Computed values

Formula & Space group & Case & Method & Remark & Result \\
\hline
interstitial H near the Si(001)/HfO₂ interface & - & 0.5 Å into the Si from interface 2, the lower (001) face of Si against HfO2, bonded to 1 O at charge +1, bonded to 2 Hf at charge -1, Fermi level at the VBM of Si, against H2 molecules & HSE06 hybrid DFT & one site in one model; not checked against measurements & E_form(q = 0) 1.63 eV \\
amorphous In-Ga oxide (In:Ga = 1:1) & - & O atom (bonded to 2 In and 2 Ga; to 1 In and 2 Ga without the defect; 3.43 Å from the defect) at interstitial H (charge -1; as a hydroxyl; nearest metals Ga at 2.3 Å, Ga at 2.6 Å, In at 2.6 Å, In at 2.9 Å and Ga at 3.1 Å) & HSE06 on r2SCAN geometries & such values missed their lab check; a learned potential made the glass; metals trap two of the electrons, and in HSE06 such forms are almost never as stable as charge +1; includes a lasting rearrangement of the glass; the sign means little, as η is near 1 & ¹⁷O quadrupolar coupling constant C_Q -4.29 MHz \\
amorphous In-Ga oxide (In:Ga = 1:5) & - & O atom (bonded to 4 Ga at 1.87 to 2.18 Å), defect-free, quenched sample 8 & LAK on r2SCAN geometries & such values missed their lab check; a learned potential made the glass & ¹⁷O quadrupolar coupling constant C_Q -2.50 MHz \\
GaN (gallium nitride) & P6₃mc & knocked-on nitrogen atom, wurtzite (B4), 4-fold coordinated by Ga, 192-atom box at 0 K, initial momentum tilted about 3° from [101̄0] and 59° from the bond vector toward a neighbor, with the Ga atom 3.7 Å ahead lying 0.5 Å off the recoil axis, one simulation with 20.6 eV transferred to the struck atom & r2SCAN molecular dynamics & - & recoil atom kinetic energy after 26.18 fs 4.38 eV; recoil atom kinetic energy after 38.98 fs 0.77 eV; recoil atom kinetic energy after 59.05 fs 1.71 eV; recoil atom kinetic energy after 87.85 fs 1.09 eV; recoil atom kinetic energy after 130.68 fs 0.02 eV; recoil atom kinetic energy after 195.51 fs 0.12 eV \\